Calculated properties

| crystal | functional | remark | thermochemical threshold Eth(0 K) [eV] |
|---|---|---|---|
| Ir(NH2)⁺ formation from gas-phase IrCl(NH2) (e⁻ + IrCl(NH2) → Ir(NH2)⁺ + Cl + 2e⁻) | B2GP-PLYP-D3(BJ)//ωB97X-D3(BJ) | not checked against measurements; a ground state's spin is unsure; spin-contaminated | 11.86 |
| the gas-phase ion-pair formation e⁻ + SiH2ClI → SiH2Cl⁺ + I⁻ + e⁻ | B2GP-PLYP-D3(BJ)//ωB97X-D3(BJ) | not checked against measurements | 8.04 |